ordered ZnS0.5Te0.5 (I-42d, tetragonal) / SCAN0 / theoretical electronic band gap: 3.45 eV; vs measured: ZnS0.5Te0.5 (alloy): band gap 2.36 eV
Al4AsBi6In3 (R3m, rhombohedral), under uniaxial strain of +0.8% in the [0001] direction / DFT-PBEsol / theoretical electronic band gap: 0.00 eV
Al3BGaP5 (Cm, monoclinic), +2% [001] uniaxial strain, lateral dimensions fixed / DFT-r2SCAN / theoretical electronic band gap: 1.41 eV
LiNbO3-type lithium tantalate, under uniaxial strain of +2% in the [1-100] direction / DFT-r2SCAN / theoretical electronic band gap: 4.21 eV; vs measured: unstrained LiTaO3 (R3c): band gap 4.7 eV